DFT results

| compound | symmetry | case | theory | result |
|---|---|---|---|---|
| Y2NiTiO6 | P21/c | - | r2SCAN+U | mean phonon frequency ⟨ω⟩ for Y atoms 179 cm⁻¹; mean phonon frequency ⟨ω⟩ for Ni atoms 228 cm⁻¹; mean phonon frequency ⟨ω⟩ for Ti atoms 327 cm⁻¹; mean phonon frequency ⟨ω⟩ for O atoms 425 cm⁻¹ |
| monoclinic Ca3AlN3 | P2_1/c | n-type carriers | HSE06 + spin-orbit coupling | 600 K Seebeck coefficient when doped to 1e+18 carriers per cubic centimeter -456 uV/K; 600 K Seebeck coefficient when doped to 1e+19 carriers per cubic centimeter -263 uV/K; 600 K Seebeck coefficient when doped to 1e+20 carriers per cubic centimeter -96 uV/K; 600 K Seebeck coefficient when doped to 1e+21 carriers per cubic centimeter -76 uV/K |